adsorbed Ru(CF3C(O)CC(CF3)O) on Ru(0001) | optB88-vdW//rev-vdW-DF2 (remark: the same calculation in rev-vdW-DF2 missed its lab check) | formation energy relative to Ru(s), H2O(g), CH4(g), HF(g) and H2(g): 9.19 eV